DFT results

With LDA, we obtain for a (110)-oriented surface of cubic CaF₂ (9.4 Å film) an ionization potential of 6.98 eV. Experimentally, CaF2 (Fm-3m) has an ionisation energy of 11.96 eV (printed as work function, counted from valence band top).
Calculations on a (101)-oriented surface of Cs₂SnBr₂I₄ in I4/mmm, no. 139 (20.5 Å film) with revPBE yield an ionization potential of 5.61 eV.
With PBE, we obtain for a (010)-oriented surface of GaAlP₂ in Pmc2₁, no. 26 (13.4 Å film) an ionization potential of 5.48 eV.
With PBEsol, we obtain for a (11-20)-oriented surface of anti-CdCl2-type Cs₂O (14.4 Å film) an ionization potential of 2.23 eV.